Calculated properties

r2SCAN0+D4 predicts that substitutional copper on the zinc site in ZnF$_2$ [Pbcn] (25% Cu) (remark: doubtful) has a theoretical widest DOS gap near the Fermi level E$_F$ of 6.043 eV. Experimentally, undoped ZnF2 (P42/mnm) has a band gap of 7.0 eV.
GGA-PBEsol gives the neutral titanium vacancy in B2 TiOs [Pm$\bar{3}$m] (32-atom cell) a DOS near E$_F$ (about ±0.4 eV) of 0.385 states/eV per atom.
PET-OMat-S (machine-learned potential) gives Ge$_7$C [P3m1] a Voigt–Reuss–Hill shear modulus of 43.85 GPa, a Young's modulus E in the Hill approximation of 107.8 GPa, a stiffness matrix element C11 of 121.4 GPa, a stiffness matrix element C12 of 45.47 GPa, a stiffness matrix element C13 of 24.09 GPa and a stiffness matrix element C33 of 167.0 GPa.
vdW-DF-cx predicts that an isolated sheet of ScGe$_2$SbSe$_5$ [P3m1] (1 layer) (remark: doubtful) has an ionization energy of 4.94 eV.
LDA gives PdNiGeSi [P2$_1$] (remark: doubtful: it includes the strain energy of another functional's geometry) an E$_{form}$ of -0.37 eV atom⁻¹.
r²SCAN predicts that an isolated sheet of Hf$_2$TiSnS$_8$ [Cm] (1 layer) has a theoretical smallest direct gap of 1.132 eV.
MACE-MPA-0 (machine-learned potential) predicts that Mg$_2$Hg(100) [Pnma] (12.2 Å film) has a surface energy per unit area of 0.60 J/m².
GGA-PBE gives the (11-20) surface of InAlNSb [R3m] (7.9 Å film) an average nearest-neighbor distance of 2.127 Å, a slab thickness between the outermost nuclei of 7.350 Å and a shortest nearest-neighbor distance of 1.811 Å.
PBE0@PBE predicts that NaAlSSe(11$\bar{2}$0) [R3m] (12.6 Å film) has a theoretical smallest direct gap of 3.711 eV.
GGA-PBEsol gives ilmenite-type LiTaO$_3$ [R$\bar{3}$] a theoretical density of 7.036 g/cm^3, an average nearest-neighbor distance of 1.959 Å, a length of lattice vector a of 5.209 Å, a c-axis length of 14.21 Å and a mean interatomic distance between tantalum and its 6 nearest neighbouring atoms of 2.001 Å. In the lab, LiTaO3 (R3c) shows a density of 7450 kg/m³ (single crystal, trigonal 3m).
SevenNet-0 (machine-learned potential) gives the (110) surface of thorite (ThSiO$_4$) (5.0 Å film) a surface energy per unit area of 1.08 J/m².
GGA-PBEsol predicts that CoRu(001) [Cmcm] (5.9 Å film) has a work function of 5.18 eV.